Calculated properties

CoNiGeSi in P4mm, (110) surface, 8.9 Å film by DFT (PBE) → work function 4.76 eV
AuGe2, (311) film, about 8 Å thick by DFT (PBE) → work function 4.34 eV
Ta2V(001) surface in No. 69, 13.3 Å film by DFT-LDA → work function 4.63 eV
W3Ag(010) surface in No. 65, 6.6 Å film by DFT (PBEsol) → work function 4.82 eV
Cr3B4(100) surface in No. 71, 7.2 Å film by r2SCAN meta-GGA (remark: doubtful) → work function 4.71 eV; vs experimental value: Cr3B4 (Immm): work function = 3.14 eV (298 K)
MnP-type NiSi(001) surface in No. 62, 11.2 Å film by DFT (PBE) → work function 4.46 eV; vs experimental value: NiSi (Pnma): work function = 4.82 eV
ScNbGa2, (110)-cut slab, about 8 Å thick, with Hf for the outermost Nb by optB88-vdW → work function 3.80 eV
Y2Ni2Al(100) surface in No. 71, 8.3 Å film by WC → work function 3.60 eV
Hf3CN2(10-10) surface in No. 164, 5.6 Å film by DFT (PBEsol) → work function 4.14 eV
Ni2B(101) surface in No. 140, 6.4 Å film by vdW-DF-cx → work function 5.04 eV
PdNb2S3Se3 in No. 8, two-dimensional (2D) nanosheet, 2 layers by r2SCAN+D3(BJ) (remark: doubtful) → work function 5.50 eV
PdHg, (110)-cut slab, about 11 Å thick, with Fe for the outermost Hg by DFT (PBE) → work function 4.25 eV
HfTaS2Te2 in P2/m, sheet, 2 layers by r2SCAN+rVV10 → work function 4.74 eV
CoPtAl2 in Pmc21, (010) surface, 20.6 Å film by r2SCAN meta-GGA → work function 4.87 eV
NbP(110) surface in No. 109, 7.0 Å film by DFT-LDA → work function 4.22 eV
PdNiSi2 in P21/m, (001) surface, 17.5 Å film by DFT (PBEsol) → work function 4.65 eV
WTiO4 in Cmmm, (100) surface, 13.3 Å film by r2SCAN meta-GGA → work function 4.75 eV
Nb2WCrN2(110) surface in No. 99, 4.3 Å film by DFT (PBE) (remark: doubtful) → work function 3.84 eV
CaMgGe2Si2(11-20) surface in No. 160, 5.8 Å film by DFT (PBE) → work function 3.80 eV
MgAg3(100) surface in No. 139, 8.1 Å film by DFT (PBEsol) → work function 4.12 eV
body-centered cubic W(111) surface, 10.9 Å film by DFT (PBE) → work function 4.10 eV; vs experimental value: work function = 4.39 eV (bcc, single crystal, (111) face)
PdNi(001) surface in No. 12, 8.6 Å film by DFT (PBEsol) → work function 4.99 eV
ordered In0.75Ga0.25Te(010) surface in No. 2, 13.9 Å film by r2SCAN meta-GGA → work function 4.17 eV
TaSiC2, (11-20)-cut slab, about 10 Å thick (on the ordered crystal's own axes) by DFT (PBEsol) → work function 4.08 eV
InGaSe3 in R3m, sheet, 2 layers by PBE+D3(BJ) (remark: doubtful) → work function 6.15 eV
ordered In0.5Ga0.5P(11-20) surface in No. 166, 5.6 Å film by DFT-LDA → work function 4.86 eV
Si2CGe in R3m, (11-20) surface, 6.7 Å film by DFT-LDA → work function 4.64 eV
Li3InGa(11-20) surface in No. 160, 4.6 Å film by RPBE → work function 3.12 eV
AlFe in Pm-3m, (110) surface, 8.0 Å film by DFT (PBE) → work function 4.55 eV
TiNbAlC(10-10) surface in No. 164, 13.3 Å film by DFT (PBEsol) → work function 3.87 eV
Na2MnN2 in P-3m1, (11-20) surface, 8.9 Å film by DFT-LDA → work function 1.57 eV
GeSb2SeTe3 in No. 160, two-dimensional (2D) nanosheet, 1 layer by LDA+SOC (remark: doubtful) → work function 4.70 eV